Calculated properties

- NaFe2Mo3O12 in P-1: r2SCAN+U minimum optical phonon frequency at q = 0 42 cm⁻¹
- cesium nitrate (CsNO3) in Pmmn, (100) facet: r2SCAN+rVV10 surface energy per unit area 0.21 J/m^2
- perovskite YVO3 in Pnma: HSEsol, of the electrons alone, at long wavelengths index of refraction 2.191, birefringence 0.057
- Ca3Cu2Ge3 in Cmcm: r²SCAN net magnetic moment μ 0.00 Bohr magnetons per atom